DFT (PBE) run on Rh2O3 (space group R-3c) finished: mean electron effective mass = 2.64 electron masses
PBE+D3(BJ) run on high quartz (SiO2), +1% (11-20) biaxial strain finished: mean electron effective mass = 0.53 electron masses [measured: SiO2 (amorphous): electron mass 0.5 m_e (film, tunnelling effective mass, thermally grown thin oxide, Fowler-Nordheim tunnelling)]
GLLB-SC run on GeBi2Te4, ultrathin sheet, uniaxial strain εxx = +2%, x ∥ shortest lattice vector finished: mean electron effective mass = 0.14 electron masses
DFT (PBEsol) run on HfO2 (space group Pca21), -1.2% biaxial strain in the (001) plane finished: mean electron effective mass = 2.03 electron masses
DFT (PBE) run on monoclinic WO3 (space group P21/c), -2.4% uniaxial strain along [100], other dimensions held (remark: doubtful) finished: mean electron effective mass = 0.53 electron masses [measured: unstrained WO3 (P21/c): electron mass 0.9 m_e (298 K, approximate value)]
LAK run on La2LuAl3O9 (space group Cmmm), 3 GPa finished: mean electron effective mass = 0.52 electron masses
PW91 run on LaInO3 (space group P3m1) finished: mean electron effective mass = 0.30 electron masses
PW91 run on InSbSeTe2, ultrathin sheet, biaxially strained in plane by +1.5% finished: mean electron effective mass = 0.31 electron masses
rSCAN run on thenardite (Na2SO4) (space group Fddd) finished: mean electron effective mass = 0.53 electron masses
DFT (PBEsol) run on SiGe5N8 (space group Pm), uniaxial strain ε = -1% along [010] finished: mean electron effective mass = 0.30 electron masses
GFN1-xTB (tight binding) run on Ti3GeO8 (space group P3m1), +2% (11-20) biaxial strain (remark: doubtful) finished: mean electron effective mass = 2.29 electron masses
DFT (LDA) run on Sn4Ge4Se7Te (space group Pm) (remark: doubtful) finished: mean electron effective mass = 0.19 electron masses